DFT results

| Compound | Case | Functional | Remark | log10 of the net turnover frequency in s⁻¹ at 150 °C, neglecting competing reactions | log10 of the net turnover frequency in s⁻¹ at 250 °C, neglecting competing reactions | log10 of the net turnover frequency in s⁻¹ at 350 °C, neglecting competing reactions |
|---|---|---|---|---|---|---|
| a-SiO2 (4.1 OH/nm²) | reaction O-[C4H12NSi]* + Hf(OiPr)4 → O-Hf(OiPr)3* + [C4H12NSi]OiPr (Hf(OiPr)4 = tetraisopropoxohafnium) at a full inhibitor layer of bis(dimethylamino)dimethylsilane (bound by SiMe2(NMe2)2 + H* → SiC4H12N* + C2H7N; 2.1 per nm²), less one molecule per cell,, 1.45 nm² cell, gas at 10 Pa | transition-state theory on ωB97M-V//r2SCAN+rVV10 | not checked against measurements; an unconfirmed saddle; crowded by its periodic images; one patch of a glass that a learned potential made; the reference layer relaxed to a lower form; the slab has a lower form; with estimated vibrations | -7.1 | -6.6 | -6.2 |